Calculated properties

Crystal, Space group, Case, Functional, Remark, Ionization potential [eV], experimental value
ordered BiSbSe1.5Te1.5, "Cm, no. 8", "2D sheet, 2-layer", r2SCAN+D3(BJ), doubtful, 5.64, -
Li2MgZrO4, "I-4m2, no. 119", "(100) surface plane, 4.2 Å thin film", HSE, -, 6.26, -
Mo3SeS5, "Cm, no. 8", "2D sheet, 1 ML", LDA, doubtful, 5.75, -
CaMgO4, "P2_1/c, no. 14", "(001) surface plane, 5.2 Å thin film", LDA, -, 4.99, -
InGaO3, "R3c, no. 161", "(11-20) surface plane, 5.3 Å thin film", GGA-PBE, -, 6.82, -
TlSe-type thallium indium sulfide, -, "(100) surface plane, 3.9 Å thin film", GGA-PBEsol, -, 5.65, -
LaH2F, "P6/mmm, no. 191", "(11-20) surface plane, 4.1 Å thin film", PBE+D3(BJ), -, 4.85, -
ordered Ge0.5Si0.5O2, "Pmn2_1, no. 31", "(100) surface plane, 8.3 Å thin film", GGA-PBEsol, -, 6.88, -
B4 magnesium monosulfide, -, "(10-10) surface plane, 13.9 Å thin film", LAK, -, 6.55, -
rubidium bromide, -, "film, in (001) orientation,, t ≈ 10 Å, outermost Rb atoms replaced with K", GGA-PBEsol, -, 6.04, -
rhombohedral Bi2Se3, R-3m, "sheet, 1 layer", PBEsol+D3(BJ), -, 5.77, -
SiC, P-6m2, "sheet, 4 layers", rev-vdW-DF2, doubtful, 5.36, SiC (phase not stated): ionisation energy 6.46 eV (p-type; sum of electron affinity and band gap)
BaAu2PbO4, "C2/m, no. 12", "(010) surface plane, 9.5 Å thin film", r²SCAN, -, 4.83, -
rutile zinc(II) fluoride, -, "(001) surface plane, 6.3 Å thin film", GGA-PBEsol, -, 8.05, -
InBNSb, "R3m, no. 160", "(11-20) surface plane, 3.6 Å thin film", LDA, -, 4.90, -
In6TeSe2S3, "Cm, no. 8", "2D sheet, 1 ML", HSE, doubtful, 6.66, -